First-principles data

Task: estimate the r2SCAN result for Al-substituted polar orthorhombic HfO₂ with Al on 12.5% of cation sites and 3.12% of the O sites vacant to compensate it (lattice-matched to the polar phase's (001) plane under 0% biaxial strain, own minimum-energy orientation, cation disorder from a single Hf₂₈Al₄O₆₂ SQS) (remark: not checked against measurements; a more distorted form of the stress-free polar phase is lower).
Answer: energy referenced to the polar Pca21 film 0.0 meV per formula unit

Task: estimate the r2SCAN+rVV10 result for a (0001) slab in vacuum with 6 cation layers cleaved from bulk wurtzite ZnO (space group P6_3mc) (OH⁻/H⁺ adsorbed on the positive/negative polar surface, 3 of each per 2×2 supercell of area 36 Å²) (remark: not checked against measurements; includes the effect of the field from its faces' net charge).
Answer: excess stress per surface in the direction of the 6.46 Å cell edge (positive values tensile) 2.83 N/m, half the slab's total excess 2D stress perpendicular to the 6.46 Å lattice vector (tensile positive) 2.83 N/m and magnitude of the excess shear stress per face along the 6.46 Å cell edge 0.00 N/m

Task: estimate the RPBE//rev-vdW-DF2 result for SiH₂I₂* → SiHI₂* + H* on Co/Si-terminated CoSi(100) with 0.6 iPr-dad per nm² (1.56 nm² cell, iPr-dad: 1,4-diisopropyl-1,4-diazabutadiene) (remark: an adsorbed state may be short-lived; it may split as it lands).
Answer: forward barrier E_a,fwd, referenced to the adsorbed reactant 0.26 eV

Task: estimate the HSE06 on r2SCAN geometries result for potassium interstitial in amorphous ZnSnO₃ (midgap Fermi level) (remark: not checked against measurements; a learned potential made the glass).
Answer: lowest-energy charge state 1 e

Task: estimate the r2SCAN with half a core hole result for an O atom (neighbours Ga at 1.85 Å (which has 3 O), Zn at 1.95 Å (4 O), In at 2.06 Å (6 O); 3.23 Å from the defect) at an O vacancy (charge 0; the missing O was bonded to 3 Ga; nearest metals Ga at 1.4 Å, Ga at 1.6 Å, Ga at 2.1 Å, Ga at 2.8 Å and Ga at 3.4 Å) in non-crystalline In–Ga–Zn oxide with [In]:[Ga]:[Zn] = 1:4:1 (broadening of 1 eV, energy axis shifted so the ZnO peak matches experiment) (remark: not checked against measurements; a learned potential made the glass).
Answer: peak absorption cross section at the oxygen K edge (1st peak out of 4) 1.10 Mb, σ_peak (O K-edge, 2nd of 4 peaks) 0.74 Mb, O K-edge XANES peak cross-section (peak 3 of 4) 0.73 Mb and cross section at the 4th of 4 maxima in the O K-edge XANES 0.66 Mb

Q: What does r2SCAN give for an extra Sn atom in amorphous In2O3 (Fermi level at mid-gap) (remark: not checked against measurements; a learned potential made the glass; the cell was lower at charge +3, which isn't counted)?
A: The lowest-energy charge state is 4 e.

Q: What does RPBE ΔSCF on r2SCAN+rVV10 geometries give for an F atom (bonded to 2 Cu of the surface; one of 2 alike) of reacted F2 (split into 2 × F (on Cu)) on clean Cu(100) (at a coverage of 0.99/nm²) (remark: its lab check passed, but had no case like this; other products may be lower)?
A: The BE(F 1s) relative to the Fermi edge with single-line experimental calibration is 682.83 eV.

Task: estimate the r2SCAN+rVV10 result for the band of the twist of CH2 bonded to two C (mixed with the bend of CH bonded to two C and Ir; the lower in wavenumber of 2 such; one mode per cell) at the reacting site after the step O-H* + Ir(MeCp)(chd) → O-Ir(chd)* + MeCpH (chd = 1,3-cyclohexadiene) on (101)-oriented alpha-cristobalite SiO₂ with 4.9 Q3 Si-OH surface sites per nm² (A_cell = 1.6 nm²) (remark: not checked against measurements; the product may have lower forms).
Answer: absolute IR intensity A per cell (E-field perpendicular to the surface) 0.0 km/mol

Task: estimate the rev-vdW-DF2 result for subsurface interstitial P under the Si-terminated Mo3Si(110) surface (1.5 P atoms/nm², most stable site up to 2.15 Å deep) (remark: a host atom moved far off its site; metastable, as a structure with a displaced host atom lies lower).
Answer: height of P relative to the top atomic plane of the clean surface -0.71 Å, shortest P–Mo distance 2.24 Å, shortest P–Si distance 2.28 Å and partial charge on P from Bader analysis -0.93 e

Task: estimate the HSE06 result for oxygen interstitial close to the amorphous Al₂O₃/amorphous InGa₃Zn₂O₈ interface (in a-InGa₃Zn₂O₈, 4.4 Å from interface 1, nearest neighbours 1 In + 2 O (q = +2) and 1 Ga + 1 In + 1 Zn (q = -2)) (remark: one site in one model; a metastable level; the defect moves or rebonds away from this site; its depth differs with its charge; this method missed its lab check; includes rebonding).
Answer: vertical trap level E_T − E_V(a-InGa₃Zn₂O₈) for charge -1 → -2 2.91 eV, Franck-Condon shift in the final state of the -1 → -2 charge transition 1.66 eV, vertical trap level E_T − E_V(a-InGa₃Zn₂O₈) for charge -2 → -1 0.24 eV, Franck-Condon shift in the final state of the -2 → -1 charge transition 1.00 eV and offset ΔQ of the potential energy minima in the configuration coordinate diagram, -1/-2 5.2 amu^½ Å

Q: What does RPBE give for an isolated Sb adatom on Ta(110) (remark: the same calculation in r2SCAN+rVV10 missed its lab check on barriers)?
A: The adatom migration barrier for hopping in the most favourable direction is 0.435 eV.

Task: estimate the r2SCAN molecular dynamics result for one impact of a neutral 25 eV Kr atom on Si(100)-(2×1):F with one F per dimer Si atom (perpendicular incidence, path 1.31 Å from one Si lying 2.5 Å below the top and 0.63 Å from a second Si lying 3.9 Å below the top, slab temperature 0 K, depths referenced to the highest host atom, positive downward) (remark: one trajectory, not a mean).
Answer: projectile depth in the 54.2 fs snapshot -0.28 Å, projectile depth in the 63.8 fs snapshot 0.36 Å, projectile depth in the 76.8 fs snapshot 1.13 Å, projectile depth in the 105.2 fs snapshot 2.21 Å, projectile depth in the 258.2 fs snapshot 3.92 Å and projectile depth in the 468.2 fs snapshot 2.57 Å

Q: What does r2SCAN give for N on an interstitial site at the Shockley partial with a 90° angle between Burgers vector and dislocation line in cubic Ge (Fd3̄m) (Burgers vector 1/6⟨112⟩, line along ⟨110⟩, glide plane (111), core structure: glide set, with the double-period reconstruction, one defect per 16.1 Å of line)?
A: The nearest-neighbor distance of N in bulk, q = -1 is 1.78 Å and the Löwdin atomic charge on N in the bulk (q = -1) is -0.87 e.

Q: What does r2SCAN give for Na migration by the vacancy mechanism in NbAl3 (I4/mmm) (on Al's site, paired with a vacancy of Al)?
A: The sodium Bader net charge in the minimum-energy state is 0.70 e, the μ(Na) in the lowest-energy state is 0 μB, the relaxation volume Ω_rel of the lowest-energy state is 4.9 Å³, the shortest Na–Nb interatomic distance in the most stable configuration is 2.81 Å and the shortest Na–Al interatomic distance in the most stable configuration is 2.87 Å.

Task: estimate the optB88-vdW//rev-vdW-DF2 result for the reaction NH* → H* + N* on Al/Co-terminated CoAl(110) precovered with 6.6 Al(CH3) per nm² (0.91 nm² cell) (remark: the same calculation in rev-vdW-DF2 missed its lab check on clean surfaces' barriers; an adsorbed state may be short-lived; the barrier may be too high, as the path starts above the reactants' lowest state; the layer rearranges into a higher form than its reference, and a lower one may exist).
Answer: forward barrier E_a,fwd, referenced to the adsorbed reactant 1.96 eV

Task: estimate the PBEsol result for Sc-substituted polar orthorhombic Hf₀.₅Zr₀.₅O₂ with Sc on 12.5% of cation sites and 3.12% of the O sites vacant to compensate it ((001) film, 0% biaxial strain, Hf₁₄Zr₁₄Sc₄O₆₂ SQS cell, homogeneous polarization switching with polar and spacer layers interchanged) (remark: not checked against measurements).
Answer: energy barrier for polarization reversal 37.0 meV per formula unit, energy difference between the reversed and initial states at fixed dopant positions 28.7 meV per formula unit and P_s = ΔP/2 along the c axis 41.1 μC cm⁻²

Q: What does r2SCAN on r2SCAN+rVV10 geometries give for the reaction Si-CH3 + H2S → Si-SH + CH4 of one molecule with one Si-CH3 bond in amorphous SiC:H with a hydrogen content of 42 at.% (simulation cell Si₄₀C₄₄H₆₀) (reacting bond Si–C, d = 1.87 Å, one site picked for a low TS, attacked Si: 1 H, 3 C neighbours, leaving C: 3 H, 1 Si neighbours at 107°, 112°, 114° to the bond) (remark: not checked against measurements; the glass is a bond-switching model)?
A: The insertion energy of the intact molecule from the gas phase to a site beside the bond in the empty glass is 0.29 eV.

Task: estimate the r2SCAN+rVV10 with HSE06 band edges result for hydrogen replacing tellurium (H_Te) in monoclinic BiSbTe₃ (P2/m) (ordered alloy, 2n site, 1 Sb + 2 Bi nearest neighbours at a mean 3.04 Å) (remark: a lower state may be missing; a charge may not be stable; a further charge may be stable; this method missed its lab check).
Answer: most positive stable charge state 1 e

Q: What does HSE06 give for Si on C's site next to interstitial H in C (Fd-3m) (net spin 1 μB at charge 0 and 0 μB at charge -1, in a metastable form at charge 0) (remark: the pair isn't bound at some charges; such values missed their lab check)?
A: The PL FWHM (0 K, electron capture, initial charge 0) is 0.39 eV and the emission FWHM at 0 K for hole capture in charge state -1 is 0.42 eV.

Task: estimate the r2SCAN+rVV10 result for an unsupported 8-cation-layer (011) slab cleaved from ferroelectric o-HfO₂ (Pca21) (polar axis ∥ c, adsorbate-free) (remark: not checked against measurements; it may have no barrier to the lower form; only metastable).
Answer: ratio of mid-film to bulk polar displacement along the bulk polar direction 50 %, magnitude of the in-plane relative cation–anion displacement in the middle of the slab 0.151 Å and polar cation shift u_⊥ w.r.t. anions (film center, toward the + face) 0.053 Å

Task: estimate the LAK on r2SCAN geometries result for an H atom (of a hydroxyl; nearest O at 0.982 and 1.77 Å; its O has Ga at 2.01 Å (which has 5 O), In at 2.13 Å (5 O), In at 2.44 Å (6 O)) at interstitial H (charge -1; as a hydroxyl; nearest metals Ga at 2.3 Å, Ga at 2.5 Å, In at 2.6 Å, Ga at 2.6 Å and In at 2.9 Å) in a-InGaO (In:Ga = 1:1) (remark: such values missed their lab check, which had only other elements; a learned potential made the glass; metals trap two of the electrons, and in HSE06 such forms are almost never as stable as charge +1; includes a lasting rearrangement of the glass).
Answer: ²H quadrupole coupling C_Q (eQV_zz/h) 0.228 MHz and asymmetry parameter of the nuclear quadrupole interaction 0.06

Task: estimate the HSE06 result for a near-interface V_Si at Al₂O₃/4H-SiC(0001) (Al₂O₃/4H-SiC(0001) (Si face) interface 1, site in the 4H-SiC 5.9 Å from the interface, 4 C neighbours) (remark: one site in one model; one charge is only metastable; this method missed its lab check).
Answer: vertical -3-to--4 level measured from the valence band maximum of 4H-SiC 3.58 eV, Franck-Condon shift in the final state of the -3 → -4 charge transition 0.41 eV, vertical -4-to--3 level measured from the valence band maximum of 4H-SiC 2.78 eV, Franck-Condon shift in the final state of the -4 → -3 charge transition 0.39 eV and offset ΔQ of the potential energy minima in the configuration coordinate diagram, -3/-4 0.9 amu^½ Å

Q: What does ωB97X-D3(BJ) give for gaseous MoO2Cl2(thf) (name: dichlorodioxo(tetrahydrofuran)molybdenum)?
A: The shortest Mo–O bond length (central atom to ligand) is 1.659 Å, the maximum centre-to-ligand Mo–O distance is 2.381 Å, the r(Mo-Cl) (center to ligand) is 2.284 Å, the Cl–Mo–Cl interatomic angle is 125 degrees, the minimum bond angle θ(Cl–Mo–O) is 78 degrees and the largest Cl–Mo–O bond angle is 114 degrees.

Task: estimate the harmonic transition-state theory on RPBE//rev-vdW-DF2 result for the reaction SiH₃N(CH₃)₂* → N(CH₃)₂* + SiH₃* on Si-terminated C54-TiSi₂(111) precovered with 10.3 Cl per nm² (lateral cell area: 1.36 nm²) (remark: the layer has a lower arrangement that the search missed; the barrier may be too high, as the path starts above the reactants' lowest state; the surface itself rearranges; counts from the reactant's rearranged layer; the top may be too high, as its layer is in a higher form than the reactant's; may include a further rebuilding of the surface; DFT didn't follow the whole path; may be too fast, as any rise to the separated fragments isn't counted).
Answer: log₁₀ of the reaction probability per gas-surface collision at 300 °C, without blocking by the layer -41.7